First-principles data

Formula & Space group & Theory & Result \\
\hline
MgF$_{2}$ & No. 60 & TASK & calculated energy difference ΔE$_{g}$ between the smallest direct and fundamental band gaps in TASK 0.00 eV \\
Tb$_2$PtAl$_6$Si$_4$ & R-3m & r²SCAN & formation energy from the elements -0.59 eV atom⁻¹ \\
Fe$_{2}$SrBaO$_{6}$ & No. 166 & r2SCAN+U & mass per unit volume 5.71 g cm⁻³; ΔE vs. competing phases 31 meV/atom; Fermi-level density of states 0.10 per eV per atom \\
LuSI & Pmmn & rev-vdW-DF2 & magnetic moment 0.00 Bohr magnetons per atom \\